- amorphous HfO2 with 6.7 OH per nm², reaction O-[C8H11O2Si]* + HfCp(NMe2)3 → O-Hf(C5H5)(NMe2)2* + [C8H11O2Si]NMe2* (HfCp(NMe2)3 = (cyclopentadienyl)tris(dimethylamido)hafnium) at a full inhibitor layer of trimethoxy(phenyl)silane (bound by SiPh(OMe)3 + H* → SiC8H11O2* + CH4O; 2.5 per nm²), less one molecule per cell,, 1.19 nm² cell: rev-vdW-DF2//r²SCAN+rVV10 (remark: not checked against measurements; a spectator ligand has slipped on or left its metal; one patch of a glass that a learned potential made; other bonds change too; the reference layer relaxed to a lower form) reaction energy (from the separated reactants to the adsorbed products) 0.92 eV